DFT results

Bi₂Te₂Se in No. 166, -3% biaxial strain in the (0001) plane by PET-OMat-S+D3(BJ) (machine-learned potential) -> strain energy per atom 9.052 meV atom⁻¹, mean in-plane normal stress in the tension-positive convention -1.550 GPa
LiSbSe₂ in No. 141, -1.5% biaxial strain in the (100) plane by PBEsol -> strain energy per atom 4.239 meV atom⁻¹, mean in-plane normal stress in the tension-positive convention -2.058 GPa
TaRuCo2 in P4/mmm, +3% shear strain between [001] and [110] by PET-OMat-S (machine-learned potential) -> strain energy per atom 5.795 meV atom⁻¹, σ_shear 4.732 GPa
Ti₃VB₄ in No. 6, +1% biaxial strain in the (001) plane by PET-MAD-S 1.6 (machine-learned potential) -> strain energy per atom 2.470 meV atom⁻¹, mean in-plane normal stress in the tension-positive convention 3.943 GPa
rutile GeO2 in P42/mnm, -1% biaxial strain in the (100) plane by rigid-ion Morse (force field) -> strain energy per atom 3.218 meV atom⁻¹, mean in-plane normal stress in the tension-positive convention -5.528 GPa
ordered Ge₀.₅Si₀.₅O₂ in No. 65, +2% uniaxial strain along [001] by rigid-ion Morse (force field) -> strain energy per atom 4.347 meV atom⁻¹, uniaxial stress (tension positive) 7.693 GPa
BaSrTi₂O₆ in No. 160, +1.5% biaxial strain in the (0001) plane by PBEsol -> strain energy per atom 5.505 meV atom⁻¹, mean in-plane normal stress in the tension-positive convention 4.875 GPa
α-quartz SiO₂, -1% biaxial strain in the (0001) plane by Vashishta (force field) -> strain energy per atom 0.604 meV atom⁻¹, mean in-plane normal stress in the tension-positive convention -0.782 GPa
SnSSe in No. 12, -0.75% uniaxial strain along [010] by PET-OMat-S+D3(BJ) (machine-learned potential) -> strain energy per atom 0.398 meV atom⁻¹, uniaxial stress (tension positive) -0.710 GPa
PtPdSi₂ in No. 26, +2% uniaxial strain along [001] by PET-MAD-S 1.6 (machine-learned potential) -> strain energy per atom 2.487 meV atom⁻¹, uniaxial stress (tension positive) 2.621 GPa
CaMgAsI in Pmm2, +1.5% biaxial strain in the (001) plane, other dimensions held by PBEsol -> strain energy per atom 2.669 meV atom⁻¹, mean in-plane normal stress in the tension-positive convention 0.843 GPa
BaCaTi₂O₆ in No. 123, +2% uniaxial strain along [001] by rigid-ion Morse (force field) -> strain energy per atom 2.418 meV atom⁻¹, uniaxial stress (tension positive) 3.111 GPa
LaPt₂B in No. 180, +3% biaxial strain in the (0001) plane by PET-OMAD-S (machine-learned potential) -> strain energy per atom 15.01 meV atom⁻¹, mean in-plane normal stress in the tension-positive convention 4.404 GPa
zinc blende InN, -2% biaxial strain in the (001) plane by PBE+D3(BJ) -> strain energy per atom 5.305 meV atom⁻¹, mean in-plane normal stress in the tension-positive convention -2.753 GPa
MgCdW₂O₆ in No. 31, -3.6% biaxial strain in the (010) plane, other dimensions held by PET-OMAD-S (machine-learned potential) -> strain energy per atom 42.09 meV atom⁻¹, mean in-plane normal stress in the tension-positive convention -18.22 GPa
MnBi in P63/mmc, -2.25% biaxial strain in the (11-20) plane, other dimensions held by PBE (remark: doubtful) -> strain energy per atom 8.566 meV atom⁻¹, mean in-plane normal stress in the tension-positive convention -2.856 GPa
Cu3Al5 in Pm, -3.6% biaxial strain in the (001) plane by EAM (force field) -> strain energy per atom 43.56 meV atom⁻¹, mean in-plane normal stress in the tension-positive convention -12.90 GPa
MnFeCoNi in No. 25, -0.8% biaxial strain in the (001) plane by PET-OMat-S (machine-learned potential) -> strain energy per atom 1.503 meV atom⁻¹, mean in-plane normal stress in the tension-positive convention -2.982 GPa
FeCoB₂ in No. 11, +1% uniaxial strain along [100] by PET-OMat-S (machine-learned potential) -> strain energy per atom 0.872 meV atom⁻¹, uniaxial stress (tension positive) 3.536 GPa
rhombohedral AgBiSe₂ in No. 166, +1.6% biaxial strain in the (10-10) plane, other dimensions held by PET-OMat-S (machine-learned potential) -> strain energy per atom 4.451 meV atom⁻¹, mean in-plane normal stress in the tension-positive convention 1.714 GPa
ordered Hf₀.₇₅Zr₀.₂₅O₂ in No. 38, +3.6% shear strain between [010] and [100] by PBE -> strain energy per atom 7.675 meV atom⁻¹, σ_shear 5.977 GPa
GeSi2 in Cm, +1.6% uniaxial strain along [010] by Tersoff (force field) -> strain energy per atom 2.141 meV atom⁻¹, uniaxial stress (tension positive) 1.890 GPa
InAl5N5Sb in P3m1, +2% biaxial strain in the (0001) plane by MACE-MPA-0 (machine-learned potential) -> strain energy per atom 6.586 meV atom⁻¹, mean in-plane normal stress in the tension-positive convention 3.634 GPa
Zr₂TaCo₂Si₃ in No. 36, -1.6% biaxial strain in the (001) plane by PET-OMat-S (machine-learned potential) -> strain energy per atom 8.596 meV atom⁻¹, mean in-plane normal stress in the tension-positive convention -5.797 GPa
ScSnSe₂I in No. 119, +1% uniaxial strain along [001] by LDA -> strain energy per atom 0.598 meV atom⁻¹, uniaxial stress (tension positive) 0.610 GPa
YTlOSe in No. 25, +0.8% biaxial strain in the (010) plane by PET-MAD-S 1.6 (machine-learned potential) (remark: doubtful: it relaxed to a cell whose proportions differ from the given one's by over 8%) -> strain energy per atom 0.917 meV atom⁻¹, mean in-plane normal stress in the tension-positive convention 0.529 GPa
Cd₂Zn₃S₃Te₂ in No. 160, +1% biaxial strain in the (11-20) plane, other dimensions held by Stillinger-Weber (force field) -> strain energy per atom 2.740 meV atom⁻¹, mean in-plane normal stress in the tension-positive convention 1.687 GPa
InGaSSe in No. 156, -1.2% biaxial strain in the (0001) plane by MACE-MPA-0+D3(BJ) (machine-learned potential) -> strain energy per atom 2.385 meV atom⁻¹, mean in-plane normal stress in the tension-positive convention -1.249 GPa
wurtzite GaN, +1.5% biaxial strain in the (11-20) plane by Tersoff (force field) -> strain energy per atom 5.806 meV atom⁻¹, mean in-plane normal stress in the tension-positive convention 5.413 GPa
TaNb2CN2 in C2, +3.6% biaxial strain in the (100) plane by PET-OMat-S (machine-learned potential) -> strain energy per atom 48.09 meV atom⁻¹, mean in-plane normal stress in the tension-positive convention 18.41 GPa
Au₂CuIn₃Sn₆ in No. 156, -0.8% biaxial strain in the (0001) plane by PBEsol (remark: doubtful) -> strain energy per atom 1.171 meV atom⁻¹
Mg₂SiGeO₆ in No. 146, +0.5% biaxial strain in the (0001) plane by LDA -> strain energy per atom 0.619 meV atom⁻¹, mean in-plane normal stress in the tension-positive convention 2.575 GPa